crystal & space group & functional & result \\
\hline
rhombohedral La2Mn2Cu15 & R-3m & r²SCAN & orbital-resolved DOS at EF for La 5d (eV⁻¹ per La atom) 1.30; orbital-resolved DOS at EF for La 4f (eV⁻¹ per La atom) 0.079; orbital-resolved DOS at EF for Mn 3d (eV⁻¹ per Mn atom) 0.52; orbital-resolved DOS at EF for Cu 3d (eV⁻¹ per Cu atom) 0.13 \\
monoclinic Mg16PdAl12 & Cm & r²SCAN & orbital-resolved DOS at EF for Pd 4d (eV⁻¹ per Pd atom) 0.15; orbital-resolved DOS at EF for Al 3p (eV⁻¹ per Al atom) 0.31 \\
tetragonal LaPd2BiAs & P4/nmm & r²SCAN & orbital-resolved DOS at EF for La 5d (eV⁻¹ per La atom) 0.33; orbital-resolved DOS at EF for La 4f (eV⁻¹ per La atom) 0.10; orbital-resolved DOS at EF for Pd 4d (eV⁻¹ per Pd atom) 0.23; orbital-resolved DOS at EF for Bi 6s (eV⁻¹ per Bi atom) 0.028; orbital-resolved DOS at EF for Bi 6p (eV⁻¹ per Bi atom) 0.40; orbital-resolved DOS at EF for As 4s (eV⁻¹ per As atom) 0.029 \\
Nb6VSn & Cmmm & r²SCAN & orbital-resolved DOS at EF for Nb 4d (eV⁻¹ per Nb atom) 0.75; orbital-resolved DOS at EF for V 3d (eV⁻¹ per V atom) 1.17; orbital-resolved DOS at EF for Sn 5s (eV⁻¹ per Sn atom) 0.042; orbital-resolved DOS at EF for Sn 5p (eV⁻¹ per Sn atom) 0.19 \\